Simulation summary

According to DFT-PBEsol, the (11-20) surface of RbKZn2P2 (P-3m1) (6.1 Å film) has a CBM depth below vacuum of 2.76 eV. At the SCAN+rVV10 level, CrRu5 (Cm) shows a density of states N(E) averaged over approximately EF ± 0.4 eV of 0.849 states/eV per atom. At the SCAN level, neutral Nb on the Ti site in TiNbSi2As2 (#99) (24-site supercell) shows a density of states N(E) averaged over approximately EF ± 0.4 eV of 0.271 states/eV per atom. At the DFT-r2SCAN level, Cd3SSe2 (#186) shows a unit-cell edge length a of 4.280 Å and a cell length c of 20.94 Å. At the r2SCAN+SOC level, a neutral W monovacancy (site 1 of 2) in WIr2Rh (#38) (32 atoms per supercell, pure elements as reference) (remark: doubtful: it includes the strain energy of another functional's geometry) shows a formation energy E_f of 2.68 eV. According to PET-MAD-S 1.6 (machine-learned potential), TiV2Mo (#216) has a Hill-averaged shear modulus GH of 29.05 GPa, a Young's modulus (Voigt–Reuss–Hill average) of 81.84 GPa, a single-crystal elastic constant C11 of 199.5 GPa, a single-crystal elastic constant C12 of 124.2 GPa, a single-crystal elastic constant C44 of 24.40 GPa and a Poisson's ratio (Voigt–Reuss–Hill average) of 0.409. According to PET-OMat-S (machine-learned potential), a neutral Sr monovacancy in SrGe2O5 (#2) (48 atoms per supercell, pure elements as reference) has a formation energy E_f of 9.31 eV. At the DFT-HSE06 level, the (101) surface of BaZnSe2 (P42/m) (4.3 Å film) shows a nearest-neighbor distance averaged over all atoms of 2.556 Å, a film thickness (nucleus to nucleus) of 2.621 Å and a smallest interatomic separation of 2.310 Å.